According to DFT (PBE), zinc-blende indium monophosphide has an electron band mass of 0.03 m0. As measured, it has an electron mass of 0.077 m_e (at Γ).
At the DFT (PBE) level, AuScO3 [C2/c] (remark: doubtful) shows an electron band mass of 1.22 m0.
According to r2SCAN meta-GGA, orthorhombic manganese silicon nitride (MnSiN<sub>2</sub>) [Pna2<sub>1</sub>] (+0.5% biaxial strain in the (010) plane) has an electron band mass of 2.76 m0.
According to DFT (PBE), Sn3SiO8 [Pmmm] (+2% biaxial strain in the (010) plane) has an electron band mass of 0.17 m0.
At the DFT (PBE) level, orthorhombic K<sub>2</sub>CuSb [Cmcm] (+2% biaxial strain in the (001) plane, other dimensions held) shows an electron band mass of 0.24 m0.
At the BLYP level, rhombohedral dialuminum tritelluride (Al<sub>2</sub>Te<sub>3</sub>) [R3] (+4.5% shear strain between [1-100] and [0001]) shows an electron band mass of 0.16 m0.
At the PBE+D3(BJ) level, orthorhombic AlB<sub>7</sub>N<sub>8</sub> [Fmm2] shows an electron band mass of 0.93 m0.
At the PBEsol+D3(BJ) level, ordered In$_{0.5}$Ga$_{0.5}$AlO$_3$ [Cm, #8] shows an electron band mass of 0.30 m0.
According to PBE+D4, orthorhombic diarsenic trioxide (As<sub>2</sub>O<sub>3</sub>) [Fdd2] (remark: doubtful) has an electron band mass of 1.26 m0.
According to optB88-vdW, cubic Cu<sub>4</sub>ICl<sub>3</sub> [P-43m] has an electron band mass of 0.20 m0.
At the DFT (PBE) level, triclinic ZrHfTi<sub>2</sub>O<sub>8</sub> [P-1] (+2% biaxial strain in the (001) plane) (remark: doubtful) shows an electron band mass of 1.12 m0.
According to DFT (PBEsol), elpasolite dipotassium sodium aluminum hexafluoride (+1% biaxial strain in the (111) plane) has an electron band mass of 0.53 m0.
According to DFT (PBEsol), Sc2YInN4 [Pmm2] has an electron band mass of 0.25 m0.
At the AM05 level, BeCd2HgTe4 [Pm] (+1.5% biaxial strain in the (010) plane) shows an electron band mass of 0.06 m0.
At the r2SCAN meta-GGA level, Sr2MgGe2O7 [P-421m] shows an electron band mass of 0.42 m0.
At the SCAN level, tetragonal MgAl<sub>2</sub>ZrO<sub>6</sub> [P4/mmm] shows an electron band mass of 0.71 m0.